## Sc3MgIn2 in C2/m, monoclinic
r²SCAN results
log moment slope with log volume: 2.08
hydrostatic bulk modulus: 66.3 GPa

## NiBO3 in R-3c, rhombohedral
r²SCAN+U results
log moment slope with log volume: 1.88
hydrostatic bulk modulus: 152 GPa

## Bi2CoPtO8 in Cmmm, orthorhombic
r²SCAN+U results
log moment slope with log volume: 0.22
hydrostatic bulk modulus: 172 GPa

## MnNiPdPt in Pmmm, orthorhombic
r²SCAN results
log moment slope with log volume: 0.46
hydrostatic bulk modulus: 184 GPa

## Ta4Nb5V in P4/mmm, tetragonal
r²SCAN results
log moment slope with log volume: 5.09
hydrostatic bulk modulus: 172 GPa

## Y2AlSi in Amm2, orthorhombic
r²SCAN results
log moment slope with log volume: -0.38
hydrostatic bulk modulus: 78.4 GPa

## MnRhZn6 in Fm-3m, cubic
r²SCAN results
log moment slope with log volume: 0.95
hydrostatic bulk modulus: 122 GPa

## HfMnAu4 in P4/mmm
r²SCAN results
log moment slope with log volume: 0.34
hydrostatic bulk modulus: 148 GPa

## CoNi4Ga5 in P4/mmm, tetragonal
r²SCAN results
log moment slope with log volume: 2.02
hydrostatic bulk modulus: 177 GPa

## Co3PdAl4 in P4/mmm, tetragonal
r²SCAN results
log moment slope with log volume: 2.38
hydrostatic bulk modulus: 174 GPa

## Sc5In6 in Immm
r²SCAN results
log moment slope with log volume: -0.71
hydrostatic bulk modulus: 62.4 GPa

## V2Fe3Pt4 in C2/m
r²SCAN results
log moment slope with log volume: 1.03
hydrostatic bulk modulus: 202 GPa

## V2WAl in Ama2, orthorhombic
r²SCAN results
log moment slope with log volume: 3.16
hydrostatic bulk modulus: 196 GPa

## V5Mn4Fe in P4/mmm
r²SCAN results
log moment slope with log volume: 1.73
hydrostatic bulk modulus: 96.2 GPa

## PbOsO3 in Fd-3m, cubic
r²SCAN results
log moment slope with log volume: 1.59
hydrostatic bulk modulus: 166 GPa

## La8Ni2Ir in C2/m, monoclinic
r²SCAN results
log moment slope with log volume: 1.75
hydrostatic bulk modulus: 24.9 GPa